Calculated properties

4H-silicon carbide (P6₃mc), silicon antisite on the carbon site neighboring substitutional vanadium on the silicon site, 4H polytype, charge -1, spin 1, on the quasi-cubic site of C and the quasi-cubic site of Si, about C3v symmetry, nucleus: C with 4 Si at 1.87 to 1.89 Å, 3.99 Å from the atom with the most spin, mean of 6 alike; HSE06; isotropic ¹³C hyperfine coupling a 4.00 MHz; axial ¹³C hyperfine coupling b (A∥ = a + 2b) 0.50 MHz; net spin on the atom (in its Voronoi cell) 0.007 electrons; net s spin on the atom (in its PAW sphere) 0.001 electrons; net p spin on the atom (in its PAW sphere) 0.003 electrons
carbon (Fd3̄m), chromium substitutional, charge 0, spin 1, about Td symmetry, nucleus: C with 4 C at 1.54 to 1.56 Å, 2.96 Å from the atom with the most spin, mean of 12 alike; PBEsol on HSE06 geometries; isotropic ¹³C hyperfine coupling a -0.48 MHz; axial ¹³C hyperfine coupling b (A∥ = a + 2b) 0.77 MHz; net spin on the atom (in its Voronoi cell) 0.000 electrons